[r2SCAN+rVV10] aminated monoclinic HfO2(001), with 3.8 bridging NH2 and 3.8 bridging OH per nm², after replacing 1.9 NH2 per nm² by Br, 1.05 nm² cell (remark: a rebuilt layer, which a real surface needn't reach; from a provisional projection; the starting surface has a lower form): mean ICOHP per Br-Hf bond, added Br with 1 Hf neighbors = -3.92 eV, average covalent bond order ICOBI between Br and Hf for newly added Br bonded to 1 Hf = 0.70